DFT results

DFT (LDA) gives HgZnSn2Bi4 in I-4 a lowest optical-branch frequency at the BZ center (negative for an imaginary mode) of 16.36 cm^-1. DFT-r2SCAN gives F6HgPdTl2 in C2/m, no. 12 a lowest optical-branch frequency at the BZ center (negative for an imaginary mode) of 28.51 cm^-1, an average electronic part of the relative permittivity of 3.815 and a directionally averaged long-wavelength refractive index of 1.953. DFT-HSE06 predicts that Ag5Hf in P4/mmm, no. 123 ((001) biaxial strain, ε = +2%) has a lowest optical-branch frequency at the BZ center (negative for an imaginary mode) of 53.24 cm^-1. DFT-PBEsol predicts that BaCdCuAs2 in I-4m2 has a lowest optical-branch frequency at the BZ center (negative for an imaginary mode) of 58.28 cm^-1. DFT-r2SCAN predicts that Al2Ca3Te6 in R3, no. 146 ((0001) biaxial strain, ε = -1%) (remark: doubtful: it relaxed to a cell whose proportions differ from the given one's by over 8%) has a lowest optical-branch frequency at the BZ center (negative for an imaginary mode) of -29.52 cm^-1, an average electronic part of the relative permittivity of 5.388 and a directionally averaged long-wavelength refractive index of 2.321. DFT-r2SCAN gives AsGe4Li2Sb5 in Cm, no. 8 a lowest optical-branch frequency at the BZ center (negative for an imaginary mode) of 38.34 cm^-1. DFT-PBEsol gives InRu3Sc2 in Cmmm, no. 65 a lowest optical-branch frequency at the BZ center (negative for an imaginary mode) of 85.61 cm^-1, an electron-phonon coupling strength λ of 0.411 and a conduction-electron mean free path at 300 K of 5.685 nm. DFT-r2SCAN predicts that NaSeTeY in I212121, no. 24 (remark: doubtful: it relaxed to a cell whose proportions differ from the given one's by over 8%) has a lowest optical-branch frequency at the BZ center (negative for an imaginary mode) of 57.77 cm^-1, an average electronic part of the relative permittivity of 5.003 and a directionally averaged long-wavelength refractive index of 2.237. DFT-HSE06 gives Br3ClRb4 in Pm-3m, no. 221 a lowest optical-branch frequency at the BZ center (negative for an imaginary mode) of 34.65 cm^-1. DFT-r2SCAN gives Mg6S2SeTe3 in P1, no. 1 a lowest optical-branch frequency at the BZ center (negative for an imaginary mode) of 49.83 cm^-1. DFT-HSE06 gives InSc3 in P63/mmc, no. 194 (fixed Ti3In cell) a lowest optical-branch frequency at the BZ center (negative for an imaginary mode) of -66.06 cm^-1. DFT-r2SCAN predicts that Ga4MnRe3Si4 in I4mm, no. 107 (+3% strain along [110], no Poisson relaxation) has a lowest optical-branch frequency at the BZ center (negative for an imaginary mode) of 98.76 cm^-1. DFT-r2SCAN predicts that Ba3Hf2O7 in I4/mmm, no. 139 (ε_biax = +1.5% in the (100) plane, all other strains zero) has a lowest optical-branch frequency at the BZ center (negative for an imaginary mode) of 61.16 cm^-1, an average electronic part of the relative permittivity of 4.130 and a directionally averaged long-wavelength refractive index of 2.032. HSEsol predicts that Ge2Ti2VZr in P-4m2, no. 115 ((001) biaxial strain, ε = -1.5%) has a lowest optical-branch frequency at the BZ center (negative for an imaginary mode) of 120.8 cm^-1. r2SCAN+D4 gives wurtzite SeZn ((10-10) biaxial strain, ε = -3%) a lowest optical-branch frequency at the BZ center (negative for an imaginary mode) of 47.85 cm^-1, an average electronic part of the relative permittivity of 6.293 and a directionally averaged long-wavelength refractive index of 2.509. As measured, unstrained SeZn (F-43m) has an electronic permittivity of 5.7 and a refractive index of 2.4 (at 2500 nm). PET-OMat-S (machine-learned potential) gives AlGaNbTi in Pmmm, no. 47 a lowest optical-branch frequency at the BZ center (negative for an imaginary mode) of 158.8 cm^-1.